We ran DFT-r2SCAN on Eu3Sc2O7 (europium scandium oxide) in Cmc2_1 and found that its average QTAIM atomic volume of Eu is 16.3 Å^3, its average QTAIM atomic volume of Sc is 8.2 Å^3 and its average QTAIM atomic volume of O is 14.0 Å^3.
We ran HSE06 + SOC on holes in BaLaCuSeS2 in Cmcm and found that its peak relaxation-time-normalized power factor at 300 K is 7.3 ×10¹⁰ W/(m K² s), its peak relaxation-time-normalized power factor at 600 K is 19 ×10¹⁰ W/(m K² s) and its peak relaxation-time-normalized power factor at 900 K is 28 ×10¹⁰ W/(m K² s).
We ran DFT-r2SCAN on Ti2O(PO4)2 in P-1 (at 600 K) and found that its percent of heat-carrying phonon scattering due to four-phonon processes is 15 and its 100 × κ_C/(κ_P + κ_C) is 33.
When YBO2Se in Cmc2_1 (at 300 K) is calculated with DFT-r2SCAN, the κ_L ∥ a (within one 100 nm grain) is 2.8 W/m·K, the κ_L along b in a single 100 nm grain is 1.4 W/m·K and the intragrain lattice thermal conductivity along c for a grain size of 100 nm is 8.0 W/m·K.
When NiIrO4 (nickel iridium oxide) in Cmmm is calculated with r2SCAN+U, the magnitude of e²qQ/h at the Ir site is 572 MHz and the highest Ir NQR frequency is 325 MHz.
When Ba3TeS2 in P-3m1 is calculated with HSE06 + SOC, the thermoelectric power of the undoped crystal at 900 K is -726 μV/K.
We ran HSE06 + SOC on n-type carriers in Li2B6O9F2 in Cc and found that its thermoelectric power at 900 K and a carrier density of 1e+21 cm⁻³ is -50 μV/K.
When intermetallic Mg13Ir in C2/m is calculated with DFT-r2SCAN, the electric field gradient V_zz at Ir is 3.32 ×10²¹ V/m², the Ir-site field-gradient asymmetry parameter is 0.68, the magnitude of e²qQ/h at the Ir site is 65.5 MHz and the highest Ir NQR frequency is 35.1 MHz.